First-principles data

PBE run on CdZrCSe (P3m1), +2% uniaxial deformation along [0001], cell otherwise fixed finished: lowest ω_opt(Γ) (< 0 if imaginary) = 72.38 cm⁻¹
SevenNet-0 (machine-learned potential) run on Fe2Co3Ni3 (P4mm) finished: elastic stiffness c44 = 72.75 GPa, Poisson's ratio (Hill) = 0.369, polycrystalline longitudinal sound velocity = 4.928 km/s, aggregate shear-wave velocity VS = 2.248 km/s, Debye temperature (elastic) = 338.7 K
PBE+U run on CoHf₃O₄F₆ (Fm3̄m) finished: magnetic moment = 0.00 μB/atom
r2SCAN+rVV10 run on tungsten telluride, 2D sheet finished: valence band maximum below the vacuum level = 4.90 eV